DFT results

hybrid DFT (HSE06) predicts that B2CS [I-42d, tetragonal] has a calculated VBM–CBM gap of 2.21 eV.
HSEsol gives Mg7CdGa16Te16Se16 [C2] a calculated VBM–CBM gap of 2.28 eV.
hybrid DFT (HSE06) predicts that chalcopyrite MgSnAs2 [I-42d] has a calculated VBM–CBM gap of 1.30 eV.
hybrid DFT (HSE06) gives Sc3AlN2 [P63/mmc, hexagonal] a calculated VBM–CBM gap of 0.00 eV.
hybrid DFT (HSE06) gives Sn2SeS [Pmn21] a calculated VBM–CBM gap of 1.04 eV.
hybrid DFT (HSE06) predicts that wurtz-stannite Cu2CdSiSe4 has a calculated VBM–CBM gap of 1.57 eV.
DD-r2SCANH with spin-orbit coupling gives clinopyroxene zinc metasilicate [C2/c, monoclinic] a calculated VBM–CBM gap of 7.43 eV.
hybrid DFT (HSE06) predicts that AgTa2Te4 [C2/m, monoclinic] (non-spin-polarized) has a calculated VBM–CBM gap of 0.00 eV.